Simulation summary

r2SCAN gives a (112̄0)-oriented surface of Be₂HgZnTe₄ (P3m1, No. 156) (film thickness 8.3 Å) an ionization potential of 5.46 eV.

LDA predicts that a sheet of Hf3TiS8 (R-3m) (2 layers) has an ionization potential of 6.36 eV.

TASK predicts that the (101) surface of BaBe2N2 (I4/mcm) (9.3 Å film) has an ionization potential of 2.83 eV.

PBEsol predicts that a (0001) film of Li2NiO2 (about 10 Å thick) has an ionization potential of 2.43 eV.

PBEsol predicts that a (110)-oriented surface of CsPdBr₃ (C2/c, No. 15) (film thickness 6.3 Å) has an ionization potential of 5.06 eV.

HSE06 predicts that the (100) surface of CsCu5Se3 (Pmma) (5.0 Å film) has an ionization potential of 4.52 eV.

HSEsol gives the (100) surface of SiGe (Pnnm) (11.1 Å film, hydrogen-capped) an ionization potential of 5.16 eV.

r2SCAN predicts that a (100)-oriented surface of Sr₄Sb₂O (I4mm, No. 107) (film thickness 9.9 Å) has an ionization potential of 2.78 eV.

MS1 gives a (112̄0)-oriented surface of Pb₂SnSTe₂ (P3m1, No. 156) (film thickness 11.0 Å) an ionization potential of 4.65 eV.

r2SCAN gives a (100)-oriented surface of MgPb₄S₄Se (Imm2, No. 44) (film thickness 8.1 Å) an ionization potential of 4.70 eV.

HISS+SOC gives a (010)-oriented surface of double perovskite Ca₂ScSbO₆ (film thickness 5.6 Å) an ionization potential of 7.07 eV.

PBEsol gives a (001)-oriented surface of NaCdAs (Pnma, No. 62) (film thickness 8.0 Å) an ionization potential of 3.18 eV.

rSCAN predicts that a (112̄0)-oriented surface of Mg₂Pb₃S₃Se₂ (R3̄m, No. 166) (film thickness 8.0 Å) has an ionization potential of 5.34 eV.

LDA predicts that the (100) surface of Y2Ge3N4O3 (P-421m) (11.7 Å film) has an ionization potential of 5.65 eV.

r2SCAN gives the (110) surface of In2AlAs3 (Cmc21) (4.1 Å film) an ionization potential of 5.72 eV.

HISS gives the (11-20) surface of Cd2Zn2S3Se (R3m) (8.0 Å film) an ionization potential of 6.88 eV.

vdW-DF predicts that the (311) surface of Cu2O (Pn-3m) (3.8 Å film) has an ionization potential of 4.98 eV. Experimentally, Cu2O (Pn-3m) has an ionisation energy of 5.4 eV.

HSE06 predicts that a (100)-oriented surface of ordered PbSe₀.₅Te₀.₅ (P4/nmm, No. 129) (film thickness 8.9 Å) has an ionization potential of 4.90 eV.

HSE06 gives the (100) surface of Cs2VCl4Br2 (I4/mmm) (11.0 Å film) an ionization potential of 7.36 eV.

WC predicts that a (001)-oriented surface of Na₄SnSe₄ (P4̄2₁c, No. 114) (film thickness 10.9 Å) has an ionization potential of 5.68 eV.

r2SCAN predicts that the (110) surface of LaGaSe2 (Pmc21) (10.2 Å film) has an ionization potential of 4.54 eV.

HSE06 predicts that a (010)-oriented surface of ordered InAs₀.₄Sb₀.₆ (Cm, No. 8) (film thickness 6.7 Å) has an ionization potential of 5.06 eV.

r2SCAN+D3(BJ) gives the (010) surface of BaZn2Sb2 (Pnma) (9.0 Å film) an ionization potential of 3.86 eV.

r2SCAN gives a (010)-oriented surface of GeSi₅ (P2₁/m, No. 11) (H-passivated thin film, t = 7.7 Å) an ionization potential of 4.83 eV.